Simulation summary

When Fr2RbLuF6 (space group Fm-3m) is calculated with HISS, the electron effective mass m* is 0.42 m₀.
When Cu2SiS2Se (space group Imm2) is calculated with mBEEF, the electron effective mass m* is 0.36 m₀.
When a sheet of monoclinic Hf2PtS3Se3 (space group Cm, no. 8) (2L) is calculated with HISS, the electron effective mass m* is 0.40 m₀.
We ran r²SCAN on orthorhombic Y2Cu2O2SeS (space group Imma, no. 74) and found that its electron effective mass m* is 0.32 m₀.
When orthorhombic CaZnO2 (space group Pnma, no. 62) is calculated with HISS, the electron effective mass m* is 0.39 m₀.
When triclinic Al3GaS2Se4 (space group P1, no. 1) is calculated with GGA-PBEsol (remark: doubtful: it relaxed to a cell whose proportions differ from the given one's by over 8%), the electron effective mass m* is 0.21 m₀.
When B3PAsSb (space group Cm) is calculated with PBEsol+D3(BJ), the electron effective mass m* is 0.28 m₀.
We ran DFT-LDA on SnAt2 (space group P63mc) and found that its electron effective mass m* is 0.18 m₀.
We ran r²SCAN on tetragonal CsTl2NbTe4 (space group I-42m, no. 121) (remark: doubtful) and found that its electron effective mass m* is 1.03 m₀.
We ran PBEsol+D3(BJ) on tetragonal Ga2SiS (space group I-42d, no. 122) (remark: doubtful) and found that its electron effective mass m* is 0.10 m₀.
When Rb5AgAs2 (space group R-3m) is calculated with MS1, the electron effective mass m* is 0.22 m₀.
We ran GGA-PBEsol on a sheet of monoclinic InTaOBr4 (space group C2, no. 5) (4L) and found that its electron effective mass m* is 0.43 m₀.
We ran GGA-PBEsol on MgCdZn2Te4 (space group P3m1) and found that its electron effective mass m* is 0.10 m₀.
When scheelite-type SrMoO4 (space group I41/a) is calculated with GGA-PBEsol, the electron effective mass m* is 2.27 m₀.
We ran DFT-LDA on rhombohedral As3Se2SCl3 (space group R3, no. 146) and found that its electron effective mass m* is 0.32 m₀.
When monoclinic In3Ga3Al2P2As6 (space group C2, no. 5) is calculated with GGA-PBEsol, the electron effective mass m* is 0.05 m₀.